{"compound": "wurtzite CdSe", "space_group": "P6₃mc", "system": "Cd-site Pd (PdCd)", "method": "r2SCAN+rVV10 with HSE06 band edges", "remark": "such peaks were too low in GaN", "emission peak if radiative (electron capture at charge +1) [eV]": 0.89}
{"compound": "HfZrO₄", "space_group": "P-1", "system": "Zr-site Co (CoZr), alloy with ordered site occupancies", "method": "r2SCAN with HSE06 band edges", "remark": "such peaks were too low in GaN; this method missed its lab check on levels", "emission peak if radiative (electron capture at charge -1) [eV]": 2.15}
{"compound": "Al₂SbAs", "space_group": "P-4m2", "system": "interstitial N (Nᵢ), alloy with ordered site occupancies", "method": "r2SCAN+rVV10 with HSE06 band edges", "remark": "a lower state may be missing; such peaks were too low in GaN", "emission peak if radiative (electron capture at charge +1) [eV]": 0.58}
{"compound": "c-BP", "system": "B-site Cd (CdB)", "method": "r2SCAN with HSE06 band edges", "remark": "not converged with the cell's size; such peaks were too low in GaN; this method missed its lab check on levels", "emission peak if radiative (electron capture at charge 0) [eV]": 0.91}